First-principles data

Ge3 Si7 Sn2 (Cm, no. 8), point defect As_Ge (next to 2 Ge and 2 Si), substitution level 1/9 by optB88-vdW (remark: doubtful: it includes the strain energy of another functional's geometry) => substitutional energy 0.53 eV
NiAs-type magnesium telluride, point defect Ta_Mg, substitution level 1/36 by GGA-PBEsol => substitutional energy 3.08 eV
RuCu4Al10 (I4/mmm), Sn substituting for Al (site 1 of 3), 1 in 20 by PET-OMAD-S (machine-learned potential) => substitutional energy 0.28 eV
Au1 Ir2 Zn3 (P4/mmm, no. 123), point defect In_Zn (next to 4 Au, 4 Ir and 6 Zn), substitution level 1/12 by optB86b-vdW (remark: doubtful: it includes the strain energy of another functional's geometry) => substitutional energy 0.45 eV
Sc4NS (C2/m), Br substituting for S, 1 in 6 by vdW-DF2 (remark: doubtful: it includes the strain energy of another functional's geometry) => substitutional energy 2.47 eV
S2 Se5 Y5 (C2/m, no. 12), point defect P_S, substitution level 1/6 by HSE06 => substitutional energy 1.48 eV
ordered Hf0.75Ti0.25C (C2/m, no. 12), point defect Zr_Ti, substitution level 1/6 by r²SCAN => substitutional energy -0.10 eV
NiAs-type SnCu, point defect As_Cu, substitution level 1/16 by PET-OMat-S (machine-learned potential) => substitutional energy 0.45 eV
Fe11 Si1 (C2/m, no. 12), point defect Os_Fe (site 1 of 5), substitution level 1/33 by HSE06 (remark: doubtful: it includes the strain energy of another functional's geometry) => substitutional energy 0.14 eV
In5 Ti2 (P4/mbm, no. 127), point defect Tl_In (site 1 of 2), substitution level 1/20 by LDA (remark: doubtful: it includes the strain energy of another functional's geometry) => substitutional energy 0.47 eV
Ir1 Sn2 (Fm-3m, no. 225), vanadium substitutional on tin, substitution level 1/16 by HSE06 (remark: doubtful) => substitutional energy -0.08 eV
Mg3 S4 Te2 Zn3 (P3m1, no. 156), point defect As_S (site 2 of 4), substitution level 1/12 by r²SCAN (remark: doubtful) => substitutional energy 1.88 eV